Simulation summary

DD-r2SCANH+SOC run on rubidium palladium hydride (Rb₂PdH₄) (P4₂/mnm) finished: calculated band gap = 6.10 eV
HSE06 run on Sr₃InPO₃ (P6₃/mmc) finished: calculated band gap = 0.83 eV
HSE06 run on Sr₅MgSe₄S₂ (C2/m) finished: calculated band gap = 3.29 eV
GAM run on Y₂Cu₂Sn intermetallic (P2/m) (remark: doubtful: it relaxed to a cell whose proportions differ from the given one's by over 8%) finished: calculated band gap = 0.00 eV
HSE06 run on CdZnTe2 (Pmm2), +1% biaxial strain in the (001) plane finished: calculated band gap = 1.72 eV
HSE06 run on Be₂SSe (P4̄m2) finished: calculated band gap = 3.44 eV
HSE06 run on CuNiSn intermetallic (P4₂/mmc) finished: calculated band gap = 0.00 eV
HSE06 run on sodium thallium indium fluoride (Na₂TlInF₆) (R3), strained +4.5% in shear between [0001] and [112̄0] finished: calculated band gap = 5.23 eV
r2SCAN run on rubidium potassium silver telluride (RbKAg₂Te₂) (P3̄m1) finished: calculated band gap = 0.91 eV
PBEsol run on aluminum gallium nitride (AlGaN₂) (P4̄m2) finished: calculated band gap = 2.71 eV
DD-RSH-CAM run on InGaS₂Te (Cc) finished: calculated band gap = 2.73 eV
HSE12s run on cesium osmium fluoride (CsOsF₆) (R3̄m), strained +3.6% in shear between [11̄00] and [112̄0] finished: calculated band gap = 4.33 eV